Calculated properties

Crystal; System; Theory; Remark; Binding energy of the Ni 2p3/2 photoemission line (zero at the Fermi level, calibrated using one measured line) [eV]
bare NiSi(010), in the setting Pnma, whose b is the shortest axis; "surface Ni atom (bonded to 4 Si, and to C and Zn of the adsorbate; 0.3 Å above the adsorbate-free surface's top heavy atom) beside intact adsorbed ZnEt2, coverage 0.44 per nm²"; PBEsol ΔSCF on r²SCAN+rVV10 geometries; "its lab check passed, but had no case like this; the thin slab distorts; the surface is metastable, as it has a lower form; its calibration, in a metal, may not carry over; at best metastable, as a reacted form is lower"; 853.06